We ran rev-vdW-DF2 on a bilayer of α-In2Se3-type In2S3 (fourfold side down) on α-In2Se3-type In2S3 (fourfold side up) in AcBbA BaAcB stacking (site order: bottom to top, uppercase = anion) (remark: not checked against measurements; a layer's own planes slip at some shifts, so it may keep its form only by symmetry; sensitive to the choice of valence shells) and found that its interlayer spacing between the facing atomic planes is 3.004 Å.
We ran DFT-LDA on an R-type H-MoTe2 homobilayer with AbA BcB registry (biaxial strain of -4%, stacking sequence read from the bottom up, capital letters denote anions) (remark: not checked against measurements) and found that its interlayer spacing between the facing atomic planes is 3.445 Å, its electrostatic potential step (vacuum above minus below) is -40.2 mV, its interlayer shear mode of rigid layers is 16.4 cm-1, its interlayer breathing mode of rigid layers is 23.9 cm-1, its splitting of the top two valence bands at K is 51 meV and its mean electrostatic potential at the upper layer's atoms minus the lower's is -35.1 mV.
When an R-stacked bilayer of trigonal prismatic MoSe2 with the top-layer anions directly above the bottom-layer metal atoms (under a normal load of 4 GPa, stacking sequence read from the bottom, uppercase = anion) is calculated with optB86b-vdW (remark: not checked against measurements; sensitive to the choice of valence shells), the interlayer spacing between the facing atomic planes is 2.824 Å.
When the MoSSe/MoSe2 heterobilayer with AbA BcB stacking (top layer S-Mo-Se from the bottom up) (stacking written from the bottom layer up, anion sites capitalized, lattice mismatch fully accommodated by strain) is calculated with optB86b-vdW (remark: not checked against measurements; sensitive to the choice of valence shells), the interlayer spacing between the facing atomic planes is 3.053 Å.
When an R-stacked bilayer of trigonal prismatic WSe2 with the top-layer anions directly above the bottom-layer metal atoms (biaxial strain of +1%, stacking sequence read from the bottom up, capital letters denote anions) is calculated with DFT-LDA (remark: not checked against measurements), the interlayer spacing between the facing atomic planes is 3.055 Å, the electrostatic potential step (vacuum above minus below) is -72.3 mV, the interlayer shear mode of rigid layers is 16.8 cm-1, the interlayer breathing mode of rigid layers is 26.1 cm-1, the splitting of the top two valence bands at K is 84 meV and the mean electrostatic potential at the upper layer's atoms minus the lower's is -69.7 mV.
When a parallel bilayer of HfSe2 on GaSe in AbbA BcA stacking (sites lettered from the bottom, anions in capitals, strained to a common lattice) is calculated with r2SCAN+rVV10 (remark: not checked against measurements), the interlayer spacing between the facing atomic planes is 3.213 Å, the electrostatic potential step (vacuum above minus below) is -50.4 mV, the interlayer shear mode of rigid layers is 13.4 cm-1, the interlayer breathing mode of rigid layers is 26.2 cm-1 and the electron transfer from the lower layer to the upper is 1.19 ×10¹² cm⁻².
When a bilayer of GaSe-type Ga2SSe (Se-Ga-Ga-S from the bottom) on H-MoTe2 in AbA BaaB stacking (sites lettered from the bottom, anions in capitals, strained to a common lattice) is calculated with optB86b-vdW (remark: not checked against measurements; sensitive to the choice of valence shells), the interlayer spacing between the facing atomic planes is 3.342 Å.
When an antiparallel two-layer stack with HfSe2 below, PtSe2 above and atomic planes ordered AbC AcB from the bottom up (stacking written from the bottom layer up, anion sites capitalized, lattice mismatch fully accommodated by strain) is calculated with DFT-LDA (remark: not checked against measurements), the interlayer spacing between the facing atomic planes is 2.879 Å, the electrostatic potential step (vacuum above minus below) is -29.6 mV, the interlayer shear mode of rigid layers is 15.3 cm-1 and the interlayer breathing mode of rigid layers is 30.2 cm-1.
We ran r2SCAN+rVV10 on a bilayer of α-In2Se3 (fourfold side up) on α-In2Se3 (fourfold side down) in AbBcA BaCcB stacking (under a vertical pressure of 8 GPa, sites lettered from the bottom, anions in capitals) (remark: not checked against measurements; a layer's own planes slip at some shifts, so it may keep its form only by symmetry; the stacking is a saddle in r2SCAN+rVV10 once the layers' own planes may shear) and found that its interlayer spacing between the facing atomic planes is 2.391 Å, its electrostatic potential step (vacuum above minus below) is 63.9 mV, its interlayer shear mode of rigid layers is 27.3 cm-1, its interlayer breathing mode of rigid layers is 46.9 cm-1, its mean electrostatic potential at the upper layer's atoms minus the lower's is 62.1 mV and its electron transfer from the lower layer to the upper is -3.04 ×10¹² cm⁻².
When parallel bilayer InSe with AbbA BccB stacking (site order: bottom to top, uppercase = anion) is calculated with rev-vdW-DF2 (remark: not checked against measurements; sensitive to the choice of valence shells), the interlayer spacing between the facing atomic planes is 3.014 Å.
When a parallel bilayer of boron phosphide on MoS2 in AbA Bc stacking (stacking written from the bottom layer up, anion sites capitalized, lattice mismatch fully accommodated by strain) is calculated with rev-vdW-DF2 (remark: not checked against measurements; sensitive to the choice of valence shells), the interlayer spacing between the facing atomic planes is 3.267 Å.
We ran r2SCAN+rVV10 on a bilayer of WSSe (S-W-Se from the bottom) on WSSe (Se-W-S from the bottom) in AbA BcB stacking (sites lettered from the bottom, anions in capitals) (remark: not checked against measurements) and found that its interlayer spacing between the facing atomic planes is 3.098 Å, its electrostatic potential step (vacuum above minus below) is -63.3 mV, its interlayer shear mode of rigid layers is 15.6 cm-1, its interlayer breathing mode of rigid layers is 27.0 cm-1, its splitting of the top two valence bands at K is 67 meV and its mean electrostatic potential at the upper layer's atoms minus the lower's is -62.7 mV.